DFT results

According to GFN1-xTB (tight binding), a neutral monovacancy in Ge (germanium) (space group I4_1/amd) (biaxially strained by +0.5% in the (001) plane, cell of 32 atoms) has a density of states within about 0.4 eV of the Fermi level of 0.293 states/eV per atom.

At the PBE level, the (100) surface plane of Ga2KZn2 (space group P4/nmm) (film thickness 8.9 Å) shows a surface energy of 0.48 J/m².

According to SevenNet-0 (machine-learned potential), AlGaIn2O6 (space group R3) has a shear modulus (Hill average) of 68.47 GPa, a Young's modulus (Hill average) of 181.8 GPa, a highest zone-centre vibration of the computed cell of 622.1 cm⁻¹, an energy of mixing from InAlO3 and InGaO3 in the R32 structure of -2.058 meV/atom, a Poisson's ratio (Hill average) of 0.328 and a longitudinal speed of sound in a polycrystal of 6.553 km/s.

According to r²SCAN, the (110) surface plane of tetragonal silver gallium disulfide (film thickness 10.0 Å) has an ionization potential of 6.17 eV.

According to LAK, an atomically thin sheet of GeSSb2Te3 (space group R3m) (1 layer thick) (remark: doubtful: it includes the strain energy of another functional's geometry) has a formation energy of 0.01 eV per atom.

At the HSE06 level, the (001) surface plane of rock-salt rubidium bromide (film thickness 13.6 Å) shows a calculated smallest direct gap of 5.346 eV. As measured, bulk RbBr (rocksalt, Fm-3m) has a band gap of 7.4 eV.

At the PBE level, the (10-11) surface plane of AlCu (space group R-3m) (film thickness 4.8 Å) shows a work function of 4.39 eV.

At the SevenNet-l3i5 (machine-learned potential) level, O6Sr2TiZr (space group Fm-3m) shows a bulk modulus of 160 GPa.

According to PBE0@PBE, the (010) surface plane of Mg2SnO4 (magnesium orthostannate) (space group Pbam) (film thickness 4.9 Å) has a calculated band gap of 5.36 eV.

According to RPBE, a (10-10) slab of Al (aluminium) (roughly 7 Å in thickness, outermost Al sites occupied by Ni) (remark: doubtful) has a density of states within about 0.2 eV of the Fermi level of 0.383 states/eV per atom.

According to PBEsol, Ti3VO8 (space group C2/m) (remark: doubtful) has a density of states within about 0.4 eV of the Fermi level of 0.286 states/eV per atom and a spin polarisation near the Fermi level of 83.04 %.

At the PET-OMat-S (machine-learned potential) level, GeMgN4Si2 (space group I-4) shows a formation energy of -0.69 eV per atom.

At the PBE level, the (010) surface plane of S3SeZn4 (space group Cm) (film thickness 5.9 Å) shows a mean distance to the nearest neighbour of 2.316 Å, a distance between the film's outermost nuclei of 4.358 Å and a shortest distance between two atoms of 2.272 Å.

According to PBE, the (001) surface of beta-FeB (space group Pnma) (5.9 Å film) has a work function of 4.70 eV. Experiment gives FeB (Pnma) a work function of 3.6 eV.

At the LDA level, a neutral vacant Te site (next to 3 Sc) in Ge2SbScTe5 (space group P3m1) (calculated in a cell of 36 atoms) shows a largest spin moment on one atom of 0.000 μB.

According to PBE, Cd5Se2Te3 (space group R3m) has a lattice constant a of 4.566 Å and a lattice constant c of 55.84 Å.

At the PBE level, an atomically thin sheet of Cl4HgZn shows an ionization potential of 7.47 eV.

According to PBE+D3(BJ), the (010) surface plane of SSeTeZn3 (space group Cm) (film thickness 4.1 Å) has an ionization potential of 5.77 eV.

According to PBEsol, vanadium at the Ti position (site 3 of 3) in Al9Nb3Ti4 (space group P4/mmm) (on 1 of 8 sublattice sites) has a density of states within about 0.4 eV of the Fermi level of 0.659 states/eV per atom.

According to PBE+D3(BJ), the (010) surface plane of AlGaInN3 (space group Cm) (film thickness 9.7 Å) (remark: doubtful: it includes the strain energy of another functional's geometry) has a surface energy of 2.01 J/m².

According to MACE-MPA-0 (machine-learned potential), PtS8SnZr2 (space group C2/m) (remark: doubtful: it includes the strain energy of another functional's geometry) has an energy of mixing from ZrPtS4 and ZrSnS4 in the P2/m structure of 5.541 meV/atom.

According to PBE+D3(BJ), an atomically thin sheet of GaS (gallium monosulfide) (space group P-6m2) (1 layer thick) (remark: doubtful) has a mean electron effective mass of 0.54 electron masses.

According to PBE, the (010) surface plane of O4TaW (space group Cmmm) (film thickness 10.7 Å) has a work function of 4.56 eV.

According to PBEsol, the (100) surface of CoCuGe2 (space group Pmn21) (5.2 Å film) has a density of states within about 0.2 eV of the Fermi level of 0.521 states/eV per atom.

At the PBEsol+D3 level, the (10-10) surface plane of 4H-zinc monosulfide (film thickness 6.7 Å) (remark: doubtful: it includes the strain energy of another functional's geometry) shows a surface energy of 0.84 J/m².

According to r²SCAN, B1 lanthanum mononitride has a lattice constant a of 5.300 Å, a density of 6.822 g/cm³, a mean distance to the nearest neighbour of 2.650 Å and a mean distance from La to its 6 nearest neighbours of 2.650 Å. As measured, it has a = 5.295 Å (NaCl type) and a density of 6.73 g/cm³ (cubic, 298 K).

According to revPBE, the (110) surface plane of CHfN2Ti2 (space group I4/mmm) (film thickness 4.4 Å) (remark: doubtful: it includes the strain energy of another functional's geometry) has a surface energy of 1.35 J/m².

According to PBEsol, the (100) surface plane of FeMnNi2 (space group I-4m2) (film thickness 5.2 Å) (remark: not the ground state) has a work function of 4.58 eV.

According to PET-OMat-S+D3(BJ) (machine-learned potential), Al7GaSe4Te4 (space group R3m) has a bulk modulus of 27 GPa.

At the HSE06 level, a sheet of TiPt2Te2Se4 (remark: doubtful) shows an ionization potential of 5.00 eV.

According to MACE-MPA-0 (machine-learned potential), a neutral As vacancy (site 2 of 3) in In5PAs3Sb (space group Cm) (30-atom cell, from the pure elements) has a formation energy of 1.71 eV.

At the r²SCAN+rVV10 level, an atomically thin sheet of 1T-chromium ditelluride (3 monolayers) shows a cleavage energy of 0.51 J/m².